DFT results

| crystal | space group | case | functional | cell volume per atom [A^3/atom] |
|---|---|---|---|---|
| TmAgSn2Te4 | Cmmm | - | HSEsol | 29.3 |
| CuMoF4 | No. 109 | - | r2SCAN+U | 13.7 |
| Zr2NiAl4Si2 | No. 139 | - | DFT (PBE) | 16.5 |
| NiC4N3 | No. 12 | non-spin-polarized | r2SCAN+rVV10 | 12.6 |
| Cu11O6 | No. 164 | - | DFT (r2SCAN) | 12.9 |
| TlSO3F | No. 11 | - | rev-vdW-DF2 | 16.9 |
| LiTaOCl4 | C2/m | - | r2SCAN+rVV10 | 20.7 |
| WOsGe | No. 216 | - | DFT (PBE) | 17.5 |